DFT results

## the aqueous equilibrium [Co(H2O)6]³⁺ + C2H7NO ⇌ [Co(C2H7NO)(H2O)4]³⁺ + 2 H2O, ligand, in any protonation state: ethanolamine
ωB97M-V/C-PCM//B3LYP-D4 with no outer waters results
remark: the same calculation in ωB97M-V/SMD missed its lab check
binding constant expressed as log10 K at 25 °C: 20.0

## Mg$_{2}$Cu (space group No. 70), axes labelled so that c > b > a
RPBE + Boltzmann transport results
remark: the same calculation in r2SCAN missed its lab check
electron mean free path in the a direction at 295 K, as the ρλ product over the electron-phonon resistivity: 22.0 nm
b-axis electron mean free path at 295 K, ρλ/ρ$_{ph}$: 20.4 nm
electron mean free path λ along c at 295 K, from the ρλ product and the phonon-limited resistivity: 21.7 nm
λ$_{e}$ along a (current-weighted, T = 295 K): 23.3 nm
b-axis electron mean free path at 295 K (current-weighted average): 21.8 nm
current-weighted electron MFP along c at 295 K: 23.5 nm